First-principles data

Calculations on interstitial Cl in cubic SrTiO3 (space group Pm-3m) with HSE06 hybrid DFT (remark: a lower state may be missing; the guest may have taken a host atom's site; the host's gap is unsure; this method missed its lab check) yield a (+/-) level relative to the valence band maximum of 1.99 eV and a (+/-) level's depth below the conduction band minimum of 1.34 eV. With HSE06 hybrid DFT, we obtain for P on Si's site next to a vacancy of C in 3C-SiC (space group F-43m) (in its lowest form at each charge) (remark: not checked against measurements) a (2+/+) level relative to the valence band maximum of 1.07 eV, a shift per unit pressure of the (+2/+1) defect level measured from the valence band edge, E_T − E_V of -4 meV/GPa and a pressure coefficient of E_C − ε(+2/+1) of 2 meV/GPa. With HSE06 hybrid DFT, we obtain for a substitutional Ru impurity at the W site in WO3 (space group P21/c) (remark: less sure for a partly filled d or f shell; a charge may not be stable; a lower state may be missing; the host's gap is unsure) a (3-/4-) level relative to the valence band maximum of 2.94 eV and a (3-/4-) level's depth below the conduction band minimum of 0.17 eV. With r²SCAN with HSE06 band edges + a hydrogenic model with r²SCAN's band mass, we obtain for a substitutional As impurity at the Cd site in zinc-blende CdS a (+/0) level relative to the valence band maximum of 2.08 eV and a (+/0) level's depth below the conduction band minimum of 0.03 eV.